Calculated properties

Within RPBE ΔSCF on r2SCAN+rVV10 geometries, a C atom (bonded to H and 2 C, and to Ru of the surface) of intact adsorbed (benzene)(1,3-cyclohexadiene)ruthenium on pristine ruthenium (0001) substrate (adsorbate coverage of 0.99 per nm²) (remark: its lab check passed, but had no case like this; partly dissociated, with a bond stretched by over 18%; at best metastable, as a reacted form is lower) is found to have a C 1s core-level binding energy (CLBE, Fermi-level reference, aligned to one measured peak) of 283.71 eV. Within PBEsol ΔSCF on r2SCAN+rVV10 geometries, a C atom (in C2H6Al; bonded to 3 H and Al; one of 2 alike) of reacted AlMe3 (split into C2H6AlCl (with Cl from the slab, with no bond to the surface) and CH3 (on Si)) on Cl–Si(100)(2×1) with one Si–Cl bond per dimer atom (adsorbate coverage of 0.85 per nm²) (remark: its lab check passed, but had no case like this; other products may be lower) is found to have a BE(C 1s) relative to E_vac of the surface prior to adsorption (single-line experimental calibration) of 288.90 eV. A C atom (bonded to O and 2 C, and to O of the surface) of intact adsorbed hexafluoroacetylacetone (enol) on amorphous HfO2 with 6.7 OH groups/nm² (adsorbate coverage of 0.84 per nm²) was studied in PBEsol ΔSCF on r2SCAN+rVV10 geometries (remark: its lab check passed, but had no case like this; one small patch, and a learned potential made the glass; at best metastable, as a reacted form is lower; a bond of the surface opens), where its BE(C 1s) relative to E_vac of the surface prior to adsorption (single-line experimental calibration) equals 293.41 eV. Within PBEsol ΔSCF on r2SCAN+rVV10 geometries, a C atom (in C7H12HfNO; bonded to 3 H and N; one of 2 alike) of the adsorbed product of the step O-Hf(C5H5)(NMe2)2* + H2O → O-Hf(C5H5)(NMe2)(OH)* + HNMe2 (earlier: HfCp(NMe2)3 binds at O-H and loses NMe2 as HNMe2) on α-cristobalite SiO2(101) slab with single (Q3) silanols at a coverage of 4.9 nm⁻² (adsorbate coverage of 0.61 per nm²) (remark: its lab check passed, but had no case like this; the product may have lower forms) is found to have a BE(C 1s) relative to E_vac of the surface prior to adsorption (single-line experimental calibration) of 291.00 eV. A C atom (bonded to O and Co, and to 3 Ir of the surface) of intact adsorbed CoCp(CO)2 on bare Ir(111) (coverage 0.98 per nm²) was studied in PBEsol ΔSCF on r2SCAN+rVV10 geometries (remark: its lab check passed, but had no case like this; partly dissociated, with a bond stretched by over 18%; at best metastable, as a reacted form is lower), where its C 1s core-level binding energy (CLBE, Fermi-level reference, aligned to one measured peak) equals 285.32 eV. A C atom (bonded to H and 2 C, and to Cu of the surface; one of 2 alike) of intact adsorbed MgCp2 on pristine copper (111) substrate (adsorbate coverage of 1.14 per nm²) was studied in RPBE ΔSCF on r2SCAN+rVV10 geometries (remark: its lab check passed, but had no case like this; partly dissociated, with a bond stretched by over 18%; at best metastable, as a reacted form is lower), where its C 1s core-level binding energy (CLBE, Fermi-level reference, aligned to one measured peak) equals 283.79 eV. A C atom (in C3H9Si; bonded to 3 H and Si; one of 3 alike) of the adsorbed product of the step N-H* + SiMe3(NMe2) → N-SiMe3* + HNMe2 on (111) surface of TiN with a full NH overlayer where the next nitrogen layer would lie (adsorbate coverage of 1.08 per nm²) was studied in r2SCAN ΔSCF on r2SCAN+rVV10 geometries (remark: its lab check passed, but had no case like this; an idealized termination; the product may have lower forms; the hole is probably overscreened in this small cell), where its C 1s core-level binding energy (CLBE, Fermi-level reference, aligned to one measured peak) equals 285.06 eV. Within RPBE ΔSCF on r2SCAN+rVV10 geometries, a C atom (in C6H6N; bonded to N and 2 C, and to Mo of the surface) of the adsorbed product of the step aniline → NHPh* + H* (aniline dissociates at a bond to H) on bare Mo(110) (coverage 0.89 per nm²) (remark: its lab check passed, but had no case like this; the product may have lower forms) is found to have a C 1s core-level binding energy (CLBE, Fermi-level reference, aligned to one measured peak) of 285.19 eV. A C atom (bonded to 3 H and C; C-C 1.49 Å) of gaseous acetylacetone (enol) (Hacac) (isolated, in vacuum) was studied in HSE06 ΔSCF on r2SCAN+rVV10 geometries, where its EB(C 1s) (E_vac = 0, calibrated to one experimental line) equals 291.24 eV and its ΔBE(C 1s) vs. gas-phase CH4 (reference C bonded to 4 H) equals 0.40 eV. A C atom (bonded to 3 H and Si; one of 3 alike) of intact adsorbed SiMe3(NMe2) on clean cubic TaN(100) in a distorted geometry (adsorbate coverage of 0.65 per nm²) was studied in PBEsol ΔSCF on r2SCAN+rVV10 geometries (remark: its lab check passed, but had no case like this; the thin slab distorts; the surface is metastable, as it has a lower form; the slab is probably too thin, so it may be 0.4 eV off; at best metastable, as a reacted form is lower; the hole is probably overscreened in this small cell), where its C 1s core-level binding energy (CLBE, Fermi-level reference, aligned to one measured peak) equals 285.31 eV. A C atom (bonded to 3 H and O) of intact adsorbed SiMe3(OMe) on clean RuAl(110) (adsorbate coverage of 1.00 per nm²) was studied in PBEsol ΔSCF on r2SCAN+rVV10 geometries (remark: its lab check passed, but had no case like this; at best metastable, as a reacted form is lower), where its C 1s core-level binding energy (CLBE, Fermi-level reference, aligned to one measured peak) equals 286.22 eV. Within r2SCAN ΔSCF on r2SCAN+rVV10 geometries, a C atom (bonded to 2 H and 2 C) of intact adsorbed EtCOOH on pristine rhodium (111) substrate (adsorbate coverage of 1.01 per nm²) (remark: its lab check passed, but had no case like this; the hole is probably overscreened in this small cell; a charge-transfer final state, so the main line may lie higher) is found to have a C 1s core-level binding energy (CLBE, Fermi-level reference, aligned to one measured peak) of 285.88 eV.